{"formula": "m-HfO2", "case": "Nb substituting for Hf next to Al substituting for Hf, charge 0", "xc": "DFT-r2SCAN", "Q_O (Bader, single atom at r = 3.8 Å from the defect centre) [e]": -1.32, "Q_Hf (Bader, single atom at r = 4.3 Å from the defect centre) [e]": 2.65}